Within MACE-MPA-0 (machine-learned potential), triclinic magnesium cadmium mercury oxide (MgCd3HgO5) [P1, No. 1] (remark: doubtful: the cell and its end members may not have kept one structure) is found to have an alloy formation enthalpy from the I-4 parent compounds MgCd4O5 and MgHg4O5 of 0.472 meV per atom.